* orthorhombic Ba2PbF6 in Immm, -0.8% (010) biaxial strain: GGA-PBEsol lowest Γ-point phonon frequency excluding acoustic modes (imaginary reported as negative) 46.90 cm⁻¹
* cubic TaRu2In in Fm-3m: MACE-MPA-0 (machine-learned potential) lowest Γ-point phonon frequency excluding acoustic modes (imaginary reported as negative) 145.1 cm⁻¹
* monoclinic KRbLaYTe4 in P2/m, +1.6% (001) biaxial strain: r²SCAN lowest Γ-point phonon frequency excluding acoustic modes (imaginary reported as negative) 48.07 cm⁻¹
* BeCd2ZnS4 in R3m: r²SCAN lowest Γ-point phonon frequency excluding acoustic modes (imaginary reported as negative) 32.27 cm⁻¹, directionally averaged lattice thermal conductivity κ_L at 300 K 3.000 W/(m·K), phonon thermal conductivity κ_ph in the plane normal to c at 300 K 3.479 W/(m·K), orientation-averaged phonon thermal conductivity at 300 K for isotopically pure material 3.074 W/(m·K)
* orthorhombic Li2MgCdBiSb in Pmm2, strained +3.6% in shear between [001] and [100]: r²SCAN lowest Γ-point phonon frequency excluding acoustic modes (imaginary reported as negative) 50.82 cm⁻¹
* orthorhombic AlAuOSe in Cmme: r²SCAN lowest Γ-point phonon frequency excluding acoustic modes (imaginary reported as negative) -147.7 cm⁻¹
* cubic RhPtAl2 in Fm-3m: GGA-PBEsol lowest Γ-point phonon frequency excluding acoustic modes (imaginary reported as negative) 125.6 cm⁻¹
* monoclinic Sr2Y2O5 in C2/m, constrained to the Sr2Sc2O5 lattice: MACE-MPA-0 (machine-learned potential) lowest Γ-point phonon frequency excluding acoustic modes (imaginary reported as negative) -81.40 cm⁻¹